First-principles data

Crystal, System, Theory, Remark, Result
"OH-covered Cu2O(100) (5.6 bridging OH per nm²), a model for native Cu oxide", "HfCl4 adsorbed, lateral cell area: 1.43 nm²", transition-state theory on optB88-vdW//r²SCAN+rVV10, not checked against measurements, activation energy of non-dissociative desorption at 250 °C (Arrhenius) 1.44 eV; base-10 logarithm of the rate constant for desorption of the intact molecule in s⁻¹ at 150 °C 0.0; base-10 logarithm of the rate constant for desorption of the intact molecule in s⁻¹ at 250 °C 3.3; base-10 logarithm of the rate constant for desorption of the intact molecule in s⁻¹ at 350 °C 5.5; base-10 logarithm of the rate constant for desorption of the intact molecule in s⁻¹ at 450 °C 7.1
bare Ru(0001) surface, "surface Ru atom (bonded to H and 9 Ru, and to Si of the adsorbate; 0.1 Å above the adsorbate-free surface's top heavy atom; one of 2 alike) beside the adsorbed product of the step SiH3(NiPr2) → SiH3* + NiPr2*, adsorbed at a surface density of 0.99 × 10¹⁴ per cm²", r²SCAN+rVV10, the product may have lower forms, Ru-H bond distance 1.69 Å; length of the shortest ruthenium–ruthenium bond 2.61 Å; longest Ru–Ru bond length 2.79 Å; substrate–adsorbate bond distance d(Ru–Si) 2.40 Å